According to DFT-r2SCAN, Mg3Au (space group Pmmn) has a formation energy from the elements of -0.37 eV/atom.